Calculated properties

At the r²SCAN+rVV10 level, the reaction SiHCl* → SiCl* + H* (decomposition of an adsorbed fragment; the group's H moves to a surface Ge atom that is two bonds from its site) bridging the two atoms of one dimer (Ge and Ge) on Si(001)-2×1 topped by a layer of Ge and otherwise clean (2.36 nm² surface cell) shows a H-Ge distance at the transition state (a bond that the reaction forms) of 1.73 Å, a Si-H distance at the transition state (a bond that the reaction breaks) of 2.06 Å and a lower bound on the transition state's imaginary frequency of 699 cm-1.